aqueous [Cd(C2H3O2)2(H2O)3] complex, pentagonal bipyramidal, singlet, ligand bound by 4 carboxyl O; ligand, in any protonation state: acetate by B3LYP-D4/C-PCM with 12 explicit outer waters -> average Cd–O bond distance for coordinated carboxy groups 2.457 Å, mean Cd–O(water) bond distance 2.337 Å, number of hydrogen bonds donated to outer-sphere water molecules 6, total number of HBs accepted from the outer solvating waters 7